| formula | space group | case | method | remark | result |
|---|---|---|---|---|---|
| Sr13Al6Si8O | C2/m | (001) surface, ending in half a plane of SrO over Si | r²SCAN | - | shift of the outer O atoms toward the vacuum, relative to the slab midplane -0.37 Å; shift of the outer Sr atoms toward the vacuum, relative to the slab midplane 0.11 Å |
| CaGe₂O₅ | Pbam | Ca-on-Ge antisite, site 4h at 0.11 0.65 0.5 | r2SCAN with HSE06 band edges | further charges may be stable | zero-phonon line energy E_ZPL for capture of an electron by the defect with charge -1 2.37 eV; reorganization energy for electron capture by the q = -1 defect 1.25 eV; average phonon energy ⟨ħω⟩ for electron trapping at a defect of charge -1 66 meV; HR factor S, lower limit (e⁻ capture, charge state -1) 18.9; classical nonradiative multiphonon (NMP) barrier for electron capture in charge state -1 0.25 eV; free-to-bound emission peak (radiative electron capture, initial q = -1) 1.12 eV |
| calcium yttrium oxide CaY₂O₄ | Fd-3m | neutral O vacancy, O-rich | r²SCAN | - | ΔE_f 7.01 eV |
| MgSiAs₀.₇₃₃P₁.₂₆₇ | I-42d | configurationally random alloy | r²SCAN | - | volume per atom 21.7 Å³ per atom |
| Cu3Si | Pmmn | (010) surface, ending in half a plane of CuSi over 2 Cu | r²SCAN | - | shift of the outer Si atoms toward the vacuum, relative to the slab midplane -0.22 Å; shift of the outer Cu atoms toward the vacuum, relative to the slab midplane -0.17 Å |
| Sr₄Ir₀.₂₅Rh₀.₇₅O₆ | R-3c | configurationally random alloy | r²SCAN | - | mean nearest-neighbour Ir–O distance 2.00 Å; mean nearest-neighbour Rh–O distance 2.07 Å |
| AlSiO3 | P-31m | interstitial H | r2SCAN with HSE06 band edges | - | zero-phonon line energy E_ZPL for capture of an electron by the defect with charge 0 3.44 eV; reorganization energy for electron capture by the q = 0 defect 1.48 eV; average phonon energy ⟨ħω⟩ for electron trapping at a defect of charge 0 97 meV; HR factor S, lower limit (e⁻ capture, charge state 0) 15.3; classical nonradiative multiphonon (NMP) barrier for electron capture in charge state 0 0.65 eV; free-to-bound emission peak (radiative electron capture, initial q = 0) 1.96 eV |
| Pd2US4 | I41/a | (101) surface, ending in S over S and US and, on the other side, ending in S over 3 Pd | r²SCAN | - | averaged surface energy E_surf 0.91 J/m2; bulk CBM minus lowest unoccupied surface-state energy 0.33 eV; mean tensile surface stress τ (in-plane average) 1.2 N/m |